Crystal, Space group, System, Theory, Remark, Formation energy E_f [eV]
Cs2SnSb2, "C2/c, #15", "neutral tin monovacancy, 30-atom supercell, elemental reference states", DFT (r2SCAN), -, 2.35
ordered WVS2.5Te1.5, "P3m1, #156", "neutral tungsten monovacancy (next to 6 Te), 36-atom supercell, elemental reference states", SevenNet-l3i5 (machine-learned potential), doubtful: it includes the strain energy of another functional's geometry, 1.02
CaPdCd, "Pnma, #62", "neutral calcium monovacancy, 24-atom supercell, elemental reference states", PET-OMAD-S (machine-learned potential), -, 2.74
Sr2PtAl, "R3m, #160", "neutral platinum monovacancy, 28-atom supercell, elemental reference states", DFT (r2SCAN), -, 3.18
Y2Pt8P, Cm, "neutral Y-on-Pt antisite (site 2 of 5), 33-atom cell, from the pure elements", SevenNet-0 (machine-learned potential), -, -0.33
rutile-type ZrO2, -, "neutral oxygen monovacancy, O-rich case, periodic cell with 24 atoms", DFT (r2SCAN), -, 7.26
IrIn5, "Pmma, #51", "neutral indium monovacancy (site 3 of 4), In-rich case, periodic cell with 24 atoms", MACE-MPA-0 (machine-learned potential), -, 0.43
SnSi5, "P3m1, #156", "neutral interstitial hydrogen, Sn-rich case, periodic cell with 36 atoms", DFT-PBEsol, -, 1.34
ScHfAg4, "P4/mmm, #123", "neutral antisite silver on the scandium sublattice, 24-atom supercell, elemental reference states", DFT (LDA), doubtful: it includes the strain energy of another functional's geometry, 1.91
Ti2GaC, R-3m, "neutral Ga-on-C antisite, 28-atom cell, from the pure elements", DFT (r2SCAN), -, 4.92
MgCuAs, P3m1, "neutral As vacancy (next to 6 Cu and 1 Mg), 54-atom cell, from the pure elements", DFT-PBEsol, -, 1.91
PdAu2In, "I-4m2, #119", "neutral gold monovacancy (site 2 of 2), 32-atom supercell, elemental reference states", hybrid DFT (HSE06), doubtful: it includes the strain energy of another functional's geometry, 0.45